Formula, Symmetry, Functional, Curie temp. [K], Mean-field estimate of the ordering temperature [K], Asymptotic Curie temperature [K], Bandwidth of the spin-wave dispersion [meV]
cubic LaCu3Ni4O12, Im-3, r2SCAN meta-GGA, 424, 635, 635, 723